LAK run on tantalum niobium nitride TaNbN2 (space group #10), 3 GPa finished: density of states within about 0.4 eV of the Fermi level = 0.368 states/eV per atom
DFT-LDA run on W3MoSe2Te6 (space group #6), (001) in-plane biaxial strain of -4.5%, no out-of-plane cell relaxation finished: density of states within about 0.4 eV of the Fermi level = 0.304 states/eV per atom
DFT-LDA run on Sn3Si5 (space group Cm), -1.2% uniaxial strain along [100] (remark: doubtful) finished: density of states within about 0.4 eV of the Fermi level = 0.114 states/eV per atom
r2SCAN+SOC run on Sc-Hf-Ir compound Sc3HfIr8 (space group #160) finished: density of states within about 0.4 eV of the Fermi level = 0.772 states/eV per atom
rev-vdW-DF2 run on InB5N4As2 (space group #8), using the InB5N4P2 cell parameters finished: density of states within about 0.4 eV of the Fermi level = 0.247 states/eV per atom
r²SCAN run on Sn4Pb4C5Ge3 (space group #156) finished: density of states within about 0.4 eV of the Fermi level = 0.286 states/eV per atom
DFT-LDA run on Mg-Sc compound MgSc (space group #166) finished: density of states within about 0.4 eV of the Fermi level = 1.111 states/eV per atom
optB88-vdW run on silver cadmium indium sulfide Ag2CdIn2S5 (space group #156) (remark: doubtful) finished: density of states within about 0.4 eV of the Fermi level = 0.402 states/eV per atom
r²SCAN run on Sc-Ir-Co compound Sc4Ir7Co (space group #12), +1.6% axial strain in the [001] direction finished: density of states within about 0.4 eV of the Fermi level = 0.786 states/eV per atom
GGA-PBEsol run on Sn5Ge5Si2 (space group Cm) finished: density of states within about 0.4 eV of the Fermi level = 0.112 states/eV per atom
vdW-DF2 run on TaNbW2S8 (space group P1), -3% biaxial strain in the (100) plane, other dimensions held (remark: doubtful: the average over energy may be far from the value at the Fermi level itself, and can even change the other way) finished: density of states within about 0.4 eV of the Fermi level = 0.434 states/eV per atom
GGA-PBEsol run on YMn3Ta3Ge6 (space group P6mm) finished: density of states within about 0.4 eV of the Fermi level = 0.475 states/eV per atom, spin polarisation near the Fermi level = 9.35 %, largest spin moment on one atom = 2.053 μB